Relaxed structures from a DFT study of Si on C's site next to interstitial C in C (Fd-3m)

They can include metastable forms and reference structures, such as a clean host or a free molecule. Learned potentials proposed many of the starting structures, and made any amorphous part.

A periodic cell (C256Si, charge +1, net moment 1 μB), relaxed in r2SCAN:
257
Lattice="-7.1201 7.1201 7.1201 7.1201 -7.1201 7.1201 7.1201 7.1201 -7.1201" pbc="T T T"
C 7.121 7.102 -7.086
C 6.227 6.217 -6.211
C 7.116 5.335 -5.332
C 5.335 7.113 -5.328
C 6.227 4.446 -4.447
C 4.444 6.223 -4.444
C 8.005 6.231 -4.445
C 6.226 8.006 -4.441
C 4.445 9.787 -4.441
C 3.556 3.56 -3.557
C 7.118 3.56 -3.56
C 5.337 5.335 -3.559
C 8.89 5.348 -3.562
C 3.557 7.117 -3.557
C 7.117 7.117 -3.56
C 5.336 8.897 -3.559
C 2.667 2.683 -2.662
C 6.229 2.673 -2.671
C 9.785 2.673 -2.668
C 4.449 4.449 -2.667
C 8.008 4.447 -2.674
C 2.673 6.234 -2.662
C 6.228 6.223 -2.675
C 4.446 8.006 -2.673
C 3.559 1.782 -1.776
C 7.119 1.787 -1.784
C 5.34 3.557 -1.781
C 8.899 3.56 -1.779
C 3.568 5.34 -1.769
C 7.121 5.329 -1.791
C 1.78 7.128 -1.769
C 5.339 7.113 -1.79
C 3.553 8.899 -1.79
C 10.653 1.775 -1.741
C 1.846 3.554 -1.672
C 2.674 0.894 -0.88
C 6.229 0.902 -0.901
C 9.77 0.891 -0.866
C 4.454 2.673 -0.884
C 8.008 2.67 -0.888
C 6.231 4.442 -0.896
C 9.79 4.446 -0.885
C 4.455 6.229 -0.891
C 8.014 6.212 -0.913
C 2.669 8.015 -0.891
C 6.23 7.998 -0.917
C 4.438 9.791 -0.917
C 2.652 11.575 -0.913
C 0.886 13.351 -0.885
C 13.35 0.861 -0.827
C 0.937 2.656 -0.792
C 11.541 2.67 -0.827
C 2.709 4.458 -0.835
C 0.898 6.27 -0.835
C 3.561 0.005 -0.003
C 10.675 -0.004 0.013
C 5.342 1.782 -0.001
C 8.888 1.778 0.015
C 12.453 1.773 0.04
C 3.584 3.56 0.032
C 7.121 3.557 -0.001
C 10.661 3.562 0.034
C 5.346 5.327 -0.009
C 8.902 5.335 -0.005
C 1.792 5.353 0.036
C -0.001 7.145 0.032
C 3.562 7.122 -0.001
C 7.128 7.091 -0.044
C 1.767 8.907 -0.009
C 5.331 8.892 -0.041
C 3.531 10.689 -0.044
C 1.774 12.462 -0.004
C 1.808 1.773 0.054
C 0.009 3.569 0.058
C 2.663 -0.882 0.885
C 0.895 0.883 0.918
C 4.452 0.894 0.89
C 8.001 0.89 0.894
C 11.562 0.883 0.911
C -0.891 2.67 0.922
C 2.691 2.669 0.922
C 6.232 2.669 0.892
C 9.777 2.668 0.909
C 4.465 4.449 0.903
C 8.012 4.444 0.888
C 0.9 4.46 0.925
C 2.68 6.24 0.907
C 6.235 6.206 0.861
C -0.892 6.251 0.922
C 0.889 8.026 0.903
C 4.453 8.014 0.874
C -0.891 9.792 0.892
C 2.645 9.796 0.861
C 0.883 11.573 0.888
C 5.358 7.094 1.744
C 3.534 8.918 1.744
C 1.78 -0.002 1.791
C 5.343 0.004 1.771
C 8.894 -0.007 1.783
C 0.001 1.777 1.799
C 3.573 1.779 1.795
C 7.118 1.778 1.783
C 10.672 1.775 1.793
C -1.784 3.562 1.799
C 1.791 3.562 1.801
C 5.349 3.559 1.787
C 8.895 3.557 1.788
C 3.57 5.344 1.79
C 7.126 5.331 1.774
C 0.002 5.351 1.801
C -1.781 7.133 1.795
C 1.783 7.13 1.79
C -0.001 8.91 1.787
C -1.783 10.678 1.783
C 1.77 10.686 1.774
C 2.647 -2.645 2.666
C 4.452 -0.891 2.66
C 7.994 -0.9 2.67
C 2.677 0.887 2.675
C 6.23 0.888 2.67
C 9.783 0.884 2.676
C 0.894 2.669 2.681
C 4.46 2.669 2.677
C 8.006 2.668 2.673
C 6.236 4.448 2.671
C 9.79 4.445 2.675
C -0.891 4.455 2.681
C 2.678 4.453 2.68
C -2.674 6.237 2.675
C 0.892 6.238 2.68
C 4.46 6.231 2.673
C -0.892 8.02 2.677
C 2.67 8.021 2.673
C 0.887 9.796 2.671
C 3.531 -3.525 3.546
C 5.352 -1.795 3.547
C 8.895 -1.785 3.578
C 3.567 -0.004 3.559
C 7.12 -0.003 3.563
C 1.786 1.777 3.562
C 5.346 1.778 3.561
C 8.895 1.777 3.561
C -0.001 3.56 3.563
C 3.568 3.56 3.563
C 7.12 3.559 3.56
C 10.677 3.558 3.56
C -1.784 5.346 3.562
C 1.778 5.338 3.565
C 5.346 5.34 3.561
C 8.908 5.331 3.558
C 0 7.129 3.563
C 3.546 7.107 3.574
C -1.783 8.907 3.561
C 1.779 8.906 3.561
C 7.19 -3.49 4.213
C 2.674 -0.892 4.446
C 0.893 0.885 4.443
C 4.458 0.887 4.446
C -0.892 2.668 4.443
C 2.678 2.668 4.445
C 6.233 2.669 4.449
C 9.783 2.669 4.445
C 0.889 4.45 4.445
C 8.007 4.448 4.446
C -2.675 4.454 4.443
C -0.892 6.238 4.445
C -2.674 8.019 4.446
C 4.455 -2.672 4.46
C 6.243 -0.892 4.459
C 8.009 0.89 4.453
C 4.456 4.45 4.45
C 2.66 6.22 4.45
C 6.232 6.226 4.452
C 4.38 7.941 4.545
C 0.889 8.016 4.45
C 8.101 -2.578 4.647
C 6.298 -4.382 4.81
C 3.564 -1.777 5.345
C 1.787 -0.007 5.328
C 5.342 -0.001 5.344
C 0.002 1.775 5.324
C 3.572 1.776 5.329
C 7.117 1.781 5.339
C -1.786 3.562 5.324
C 1.785 3.559 5.327
C 5.346 3.559 5.336
C 8.889 3.561 5.33
C -3.567 5.347 5.328
C -0.002 5.346 5.327
C 3.563 5.336 5.339
C 7.12 5.34 5.341
C -5.338 7.124 5.345
C -1.784 7.133 5.329
C 1.776 7.124 5.339
C 7.114 -1.713 5.448
C 5.335 7.094 5.379
C 7.167 -5.377 5.489
C 5.302 -3.512 5.489
C 4.453 -0.886 6.24
C 2.685 0.885 6.207
C 6.232 0.894 6.236
C 0.897 2.665 6.203
C 4.461 2.669 6.219
C 8.002 2.671 6.224
C 2.676 4.448 6.217
C 6.229 4.448 6.232
C -0.895 4.457 6.203
C -2.675 6.246 6.207
C 0.888 6.237 6.217
C 6.216 -2.623 6.328
C 4.451 6.211 6.254
C 3.564 0.001 7.117
C 1.803 1.768 7.075
C 5.342 1.783 7.119
C -0.001 3.56 7.078
C 3.576 3.557 7.099
C 7.116 3.561 7.119
C 1.784 5.345 7.097
C 5.338 5.329 7.135
C -1.793 5.363 7.075
C -0.003 7.136 7.099
C 5.333 -1.751 7.174
C 0.923 0.847 7.922
C -0.904 2.656 7.931
C -2.714 4.484 7.922
C 4.442 -2.664 8.038
C 2.678 -0.896 8.005
C 4.453 0.892 8.01
C 2.699 2.665 7.965
C 4.449 4.442 8.014
C 0.898 4.458 7.96
C 2.664 6.225 8.012
C -0.895 6.259 7.965
C 0.048 1.697 8.755
C -1.864 3.609 8.755
C 1.818 3.555 8.823
C -0.006 5.378 8.823
C 3.557 -1.779 8.911
C 1.79 -0.012 8.881
C 3.564 1.783 8.891
C 3.552 5.334 8.904
C -3.573 5.351 8.881
C 0.936 2.596 9.587
C -0.964 4.497 9.587
C -0.765 0.796 9.667
C -2.765 2.796 9.667
C 0.915 -0.912 9.786
C 2.669 0.892 9.781
C 4.448 2.67 9.79
C 2.66 4.435 9.79
C -0.112 3.448 10.06
C 0.034 -0.029 10.666
C 3.555 0.007 10.679
Si -1.712 1.849 10.672
C 1.765 1.792 10.668
C 2.667 -0.886 11.566
C 0.888 0.896 11.58

A periodic cell (C256Si), relaxed in r2SCAN:
257
Lattice="-7.1201 7.1201 7.1201 7.1201 -7.1201 7.1201 7.1201 7.1201 -7.1201" pbc="T T T"
C 7.118 7.099 -7.082
C 6.228 6.215 -6.208
C 7.116 5.334 -5.331
C 5.334 7.111 -5.325
C 6.227 4.445 -4.446
C 4.442 6.221 -4.443
C 8.006 6.23 -4.445
C 6.226 8.005 -4.441
C 4.444 9.787 -4.441
C 7.118 3.56 -3.559
C 5.336 5.334 -3.558
C 3.555 7.115 -3.554
C 7.118 7.116 -3.56
C 5.336 8.896 -3.559
C 6.228 2.674 -2.671
C 9.788 2.673 -2.668
C 4.447 4.449 -2.666
C 8.009 4.446 -2.674
C 2.671 6.231 -2.659
C 6.228 6.222 -2.675
C 4.445 8.006 -2.674
C 3.552 1.788 -1.778
C 7.118 1.788 -1.784
C 5.339 3.558 -1.78
C 8.901 3.56 -1.779
C 3.569 5.341 -1.764
C 7.122 5.328 -1.791
C 1.78 7.129 -1.764
C 5.34 7.113 -1.791
C 3.553 8.9 -1.791
C 10.655 1.775 -1.739
C 1.849 3.581 -1.67
C 2.671 0.897 -0.881
C 6.229 0.903 -0.902
C 9.771 0.892 -0.866
C 4.452 2.674 -0.883
C 8.008 2.67 -0.888
C 6.231 4.442 -0.896
C 9.792 4.445 -0.885
C 4.456 6.23 -0.89
C 8.015 6.21 -0.915
C 2.669 8.017 -0.89
C 6.231 7.997 -0.919
C 4.437 9.791 -0.919
C 2.65 11.575 -0.915
C 0.885 13.353 -0.885
C 13.352 0.857 -0.819
C 0.936 2.661 -0.793
C 11.536 2.672 -0.819
C 2.718 4.457 -0.824
C 0.897 6.278 -0.824
C 3.559 0.007 -0.005
C 10.675 -0.005 0.014
C 5.341 1.783 -0.001
C 8.888 1.778 0.016
C 12.451 1.771 0.044
C 3.589 3.564 0.037
C 7.121 3.557 -0.001
C 10.659 3.559 0.038
C 5.348 5.328 -0.008
C 8.903 5.334 -0.006
C 1.795 5.356 0.041
C 0.003 7.149 0.037
C 3.563 7.124 0
C 7.13 7.089 -0.047
C 1.767 8.909 -0.008
C 5.331 8.892 -0.045
C 3.529 10.69 -0.047
C 1.773 12.463 -0.006
C 1.806 1.778 0.051
C 0.009 3.57 0.058
C 2.664 -0.882 0.885
C 0.896 0.883 0.918
C 4.452 0.893 0.89
C 8.001 0.888 0.894
C 11.562 0.882 0.914
C -0.891 2.67 0.923
C 2.692 2.669 0.923
C 6.232 2.669 0.892
C 9.775 2.668 0.912
C 4.469 4.449 0.908
C 8.012 4.444 0.888
C 0.9 4.461 0.926
C 2.681 6.241 0.911
C 6.236 6.206 0.861
C -0.891 6.253 0.923
C 0.889 8.03 0.908
C 4.454 8.014 0.873
C -0.892 9.793 0.892
C 2.646 9.797 0.861
C 0.884 11.573 0.888
C 5.359 7.097 1.744
C 3.537 8.92 1.744
C 1.781 -0.002 1.79
C 5.344 0.002 1.77
C 8.892 -0.011 1.785
C 0.001 1.776 1.799
C 3.573 1.779 1.794
C 7.117 1.776 1.783
C 10.67 1.774 1.795
C -1.784 3.562 1.799
C 1.791 3.563 1.802
C 5.352 3.56 1.789
C 8.893 3.556 1.789
C 3.572 5.345 1.793
C 7.127 5.332 1.774
C 0.002 5.352 1.802
C -1.781 7.134 1.794
C 1.785 7.133 1.793
C -0.001 8.912 1.789
C -1.784 10.678 1.783
C 1.771 10.687 1.774
C 2.65 -2.646 2.666
C 4.457 -0.897 2.661
C 7.992 -0.906 2.672
C 2.679 0.885 2.675
C 6.231 0.886 2.67
C 9.781 0.882 2.677
C 0.895 2.669 2.681
C 4.461 2.668 2.678
C 8.005 2.667 2.674
C 6.237 4.448 2.672
C 9.79 4.446 2.675
C -0.892 4.455 2.681
C 2.679 4.453 2.681
C -2.676 6.24 2.675
C 0.893 6.239 2.681
C 4.462 6.233 2.674
C -0.893 8.022 2.678
C 2.672 8.022 2.674
C 0.888 9.798 2.672
C 3.535 -3.527 3.544
C 5.365 -1.81 3.54
C 10.672 -3.559 3.563
C 1.772 -1.773 3.557
C 8.888 -1.791 3.59
C 3.571 -0.008 3.557
C 7.121 -0.008 3.563
C 1.787 1.776 3.561
C 5.348 1.776 3.561
C 8.894 1.776 3.562
C -0.001 3.56 3.562
C 3.57 3.56 3.563
C 7.12 3.559 3.561
C 10.676 3.558 3.56
C -1.785 5.348 3.561
C 1.778 5.339 3.565
C 5.347 5.341 3.562
C -0.001 7.13 3.563
C 3.549 7.109 3.576
C -1.785 8.908 3.561
C 1.781 8.907 3.562
C 7.183 -3.497 4.229
C 2.677 -0.895 4.445
C 0.894 0.884 4.442
C 4.462 0.883 4.446
C -0.892 2.668 4.442
C 2.68 2.667 4.444
C 6.233 2.668 4.449
C 9.782 2.669 4.445
C 8.006 4.45 4.446
C -2.677 4.455 4.442
C 0.89 4.45 4.444
C 4.457 4.45 4.45
C -0.893 6.24 4.444
C 2.661 6.222 4.45
C -2.677 8.022 4.446
C 0.89 8.018 4.45
C 9.778 -4.427 4.459
C 4.464 -2.679 4.46
C 6.253 -0.902 4.459
C 8.009 0.888 4.454
C 6.232 6.228 4.452
C 4.384 7.944 4.542
C 8.103 -2.576 4.677
C 6.292 -4.388 4.826
C 3.569 -1.782 5.343
C 1.789 -0.009 5.326
C 5.347 -0.007 5.342
C 0.002 1.774 5.322
C 3.574 1.774 5.327
C 7.117 1.78 5.34
C -1.786 3.563 5.322
C 1.786 3.558 5.326
C 5.347 3.559 5.336
C 8.888 3.562 5.329
C -3.569 5.349 5.326
C -0.002 5.347 5.326
C 3.564 5.336 5.339
C 7.119 5.341 5.341
C -5.342 7.13 5.343
C -1.786 7.135 5.327
C 1.776 7.124 5.339
C 5.335 7.095 5.381
C 7.152 -5.377 5.493
C 5.302 -3.528 5.493
C 7.14 -1.71 5.45
C 4.457 -0.889 6.239
C 2.687 0.884 6.206
C 6.234 0.893 6.237
C 0.897 2.665 6.2
C 4.462 2.669 6.218
C 8.001 2.672 6.224
C 2.677 4.448 6.215
C 6.229 4.449 6.232
C -0.896 4.458 6.2
C -2.677 6.247 6.206
C 0.888 6.238 6.215
C 6.221 -2.624 6.327
C 4.451 6.211 6.254
C 3.566 0 7.115
C 1.803 1.766 7.072
C 5.342 1.782 7.119
C -0.001 3.56 7.074
C 3.577 3.556 7.097
C 7.116 3.561 7.119
C 1.784 5.344 7.094
C 5.337 5.328 7.136
C -1.794 5.364 7.072
C -0.005 7.137 7.097
C 5.337 -1.754 7.172
C 0.92 0.845 7.917
C -0.906 2.655 7.924
C -2.716 4.481 7.917
C 4.443 -2.664 8.038
C 2.678 -0.896 8.005
C 4.452 0.893 8.01
C 2.699 2.667 7.962
C 4.448 4.441 8.014
C 0.898 4.459 7.954
C 2.663 6.224 8.012
C -0.894 6.26 7.962
C 0.049 1.698 8.745
C -1.863 3.61 8.745
C 1.815 3.551 8.816
C -0.009 5.375 8.816
C 3.557 -1.779 8.91
C 1.789 -0.01 8.879
C 3.561 1.784 8.89
C -3.571 5.35 8.879
C 3.548 5.332 8.905
C 0.922 2.601 9.569
C -0.959 4.483 9.569
C -0.767 0.8 9.664
C -2.76 2.794 9.664
C 0.914 -0.91 9.786
C 2.663 0.898 9.781
C 4.445 2.672 9.79
C 2.653 4.433 9.792
C -0.099 3.461 10.063
C 1.787 -1.787 10.677
C 0.033 -0.024 10.664
C 3.551 0.011 10.677
C 1.75 1.806 10.661
Si -1.696 1.864 10.681
C 2.665 -0.882 11.565
C 0.881 0.904 11.58

A periodic cell (C256Si, charge -2), relaxed in r2SCAN:
257
Lattice="-7.1201 7.1201 7.1201 7.1201 -7.1201 7.1201 7.1201 7.1201 -7.1201" pbc="T T T"
C 7.116 5.343 -5.339
C 5.342 7.121 -5.342
C 6.225 8.011 -4.452
C 6.231 4.448 -4.446
C 4.46 6.238 -4.448
C 3.567 3.567 -3.552
C 5.344 5.342 -3.557
C 3.575 7.134 -3.556
C 7.111 7.125 -3.56
C 3.569 10.668 -3.565
C 8.013 4.448 -2.677
C 4.456 4.452 -2.667
C 6.23 6.229 -2.669
C 2.694 6.26 -2.664
C 4.455 8.015 -2.668
C 2.687 2.676 -2.646
C 3.564 1.784 -1.774
C 5.345 3.548 -1.789
C 1.79 3.586 -1.77
C 8.916 3.554 -1.791
C 3.568 5.348 -1.775
C 7.123 5.327 -1.788
C 1.792 7.137 -1.767
C 5.342 7.12 -1.774
C 3.554 8.904 -1.785
C 1.782 10.669 -1.778
C 4.453 2.664 -0.892
C 8.021 2.661 -0.902
C 6.231 4.423 -0.909
C 2.676 4.457 -0.881
C 4.457 6.224 -0.885
C 8.003 6.214 -0.898
C 0.897 6.258 -0.869
C 2.679 8.016 -0.877
C 6.225 8.01 -0.883
C 0.897 9.783 -0.877
C 4.426 9.796 -0.907
C 2.661 11.577 -0.897
C 3.547 0.017 -0.012
C 7.12 0.012 -0.009
C 1.764 1.785 -0.013
C 5.341 1.78 -0.006
C 8.91 1.771 -0.01
C 12.458 1.778 -0.015
C 3.558 3.549 -0.002
C 7.128 3.541 -0.012
C 1.781 5.347 0.009
C 5.344 5.293 -0.025
C 8.903 5.328 -0.003
C 0.008 7.136 0.019
C 3.568 7.12 0.018
C 7.118 7.091 -0.003
C 1.793 8.906 0.016
C 5.31 8.921 -0.019
C 0 10.663 0.018
C 1.77 12.467 -0.002
C 2.649 -0.862 0.883
C 6.229 -0.857 0.875
C 9.791 -0.89 0.896
C 0.873 0.896 0.879
C 4.443 0.899 0.882
C 8.017 0.894 0.883
C 11.572 0.885 0.883
C 2.657 2.663 0.883
C 6.233 2.658 0.884
C 9.801 2.661 0.879
C 4.442 4.417 0.883
C 8.019 4.421 0.881
C 0.885 4.45 0.892
C 6.225 6.142 0.851
C -0.89 6.244 0.904
C 2.67 6.221 0.902
C 0.901 8.016 0.907
C 4.469 7.998 0.917
C -0.888 9.781 0.906
C 2.683 9.802 0.902
C 0.888 11.57 0.895
C 5.313 6.93 1.746
C 10.693 -1.771 1.79
C 3.533 -1.726 1.763
C 7.128 -1.731 1.772
C 1.761 0.016 1.772
C 5.336 0.019 1.773
C 8.909 0.012 1.78
C -0.011 1.78 1.773
C 3.549 1.779 1.776
C 7.125 1.777 1.775
C 10.688 1.777 1.773
C 1.762 3.543 1.779
C 5.338 3.537 1.776
C 8.912 3.541 1.772
C -0.002 5.343 1.784
C 3.529 5.28 1.783
C 7.131 5.286 1.769
C -1.78 7.125 1.789
C 1.794 7.122 1.794
C 0.006 8.9 1.791
C 3.612 8.923 1.824
C -1.781 10.669 1.795
C 1.782 10.692 1.785
C 2.644 -2.621 2.67
C 6.247 -2.576 2.653
C 9.815 -2.637 2.677
C 0.875 -0.876 2.67
C 4.44 -0.857 2.665
C 8.025 -0.857 2.671
C 2.656 0.896 2.668
C 6.231 0.898 2.669
C 9.8 0.896 2.668
C -2.664 2.664 2.666
C 0.874 2.661 2.667
C 4.442 2.657 2.67
C 8.016 2.658 2.667
C -0.894 4.448 2.669
C 2.642 4.411 2.67
C 6.229 4.411 2.671
C 9.809 4.423 2.668
C 4.397 6.119 2.663
C 8.048 6.142 2.675
C 0.889 6.223 2.676
C 6.157 7.535 2.742
C -0.888 8.011 2.675
C 2.696 8.004 2.699
C -2.671 9.787 2.679
C 0.898 9.791 2.674
C 3.538 -3.477 3.545
C 7.214 -3.389 3.621
C 1.763 -1.755 3.556
C 5.342 -1.732 3.558
C 8.936 -1.725 3.573
C 3.551 0.015 3.56
C 7.126 0.019 3.564
C -1.78 1.779 3.56
C 1.766 1.776 3.562
C 5.338 1.777 3.562
C 8.905 1.78 3.558
C -0.015 3.549 3.561
C 3.544 3.534 3.566
C 7.123 3.537 3.562
C -1.783 5.342 3.556
C 1.749 5.299 3.567
C 5.326 5.27 3.574
C 8.925 5.293 3.556
C 7.153 6.93 3.587
C 3.498 7.018 3.59
C 0.002 7.121 3.558
C 5.304 8.223 3.596
C -1.78 8.899 3.559
C 1.795 8.898 3.562
C 0.005 10.678 3.558
C 9.791 2.664 4.447
C 0.867 4.43 4.449
C -2.673 4.452 4.444
C -0.892 6.238 4.44
C -2.672 8.015 4.444
C 0.897 8.006 4.448
C -0.887 9.785 4.443
C 2.695 9.788 4.43
C 6.291 -4.212 4.464
C 4.444 -2.615 4.456
C 8.063 -2.562 4.483
C 2.66 -0.873 4.452
C 6.235 -0.857 4.459
C 0.879 0.891 4.454
C 4.446 0.896 4.454
C 8.017 0.899 4.457
C -0.899 2.667 4.45
C 2.656 2.657 4.457
C 6.23 2.657 4.458
C 4.437 4.408 4.463
C 8.017 4.417 4.458
C 6.237 6.119 4.503
C 2.621 6.159 4.456
C 4.379 7.798 4.521
C 3.557 -1.754 5.343
C 1.771 0.002 5.343
C 5.34 0.015 5.349
C -0.01 1.778 5.347
C 3.553 1.773 5.346
C 1.762 3.544 5.35
C -1.789 3.567 5.333
C -3.566 5.348 5.331
C -0.011 5.349 5.327
C -1.784 7.134 5.324
C 1.773 7.1 5.339
C 0.006 8.897 5.332
C 3.583 8.863 5.317
C 5.355 -3.477 5.362
C 7.136 -1.726 5.367
C 7.124 1.779 5.35
C 5.334 3.534 5.356
C 3.543 5.295 5.357
C 7.117 5.281 5.371
C 5.31 7.018 5.402
C 4.47 -4.452 6.204
C 7.998 -4.438 6.216
C 2.676 -2.67 6.223
C 4.448 -0.873 6.24
C 2.665 0.893 6.235
C 6.232 0.896 6.243
C 0.872 2.667 6.241
C 4.443 2.657 6.244
C 2.657 4.428 6.243
C -0.897 4.484 6.205
C 0.884 6.23 6.228
C 7.998 6.221 6.229
C -2.676 6.26 6.206
C -4.463 8.016 6.221
C -0.888 8.016 6.22
C 2.677 7.997 6.223
C 6.201 8.004 6.204
C 6.23 -2.621 6.256
C 6.23 4.411 6.257
C 4.444 6.159 6.278
C 3.57 -3.566 7.104
C 7.114 -3.548 7.118
C 5.344 -1.755 7.137
C 3.557 0.002 7.129
C 1.767 1.765 7.133
C 5.338 1.776 7.134
C 3.55 3.544 7.137
C -3.571 3.586 7.11
C -0.025 3.595 7.099
C 1.775 5.339 7.125
C -1.793 5.395 7.084
C 3.561 7.1 7.126
C 7.106 7.122 7.106
C 5.333 5.299 7.151
C -1.014 2.807 7.909
C 6.226 -4.449 8.001
C 4.457 -2.672 8.007
C 2.678 -0.906 8.016
C 0.908 0.835 7.992
C 4.445 0.891 8.021
C 2.659 2.667 8.028
C 4.45 4.43 8.033
C 0.884 4.467 8.016
C -2.704 4.558 7.957
C 6.224 6.223 8.011
C -1.841 3.731 8.806
C 5.342 -3.562 8.894
C 3.568 -1.793 8.897
C 1.783 -0.029 8.901
C 3.552 1.778 8.91
C 1.801 3.595 8.925
Si -0.234 1.821 9.133
C -2.684 2.909 9.729
C 4.448 -0.891 9.79
C 2.662 0.89 9.795
C 0.991 2.807 9.914
C -1.556 2.379 10.456
C 3.554 0 10.678
C 1.799 1.801 10.71
C 2.665 -0.896 11.563
C 0.862 0.878 11.551
C -0.045 1.803 12.408
C 1.762 0 12.452
